DFT results

PbRuLa$_{3}$ (Cmcm, No. 63) by r2SCAN => shear modulus μ 14 GPa, modulus of elasticity 39 GPa
GaMnLa (P4/nmm, No. 129) by r2SCAN => shear modulus μ 31 GPa, modulus of elasticity 77 GPa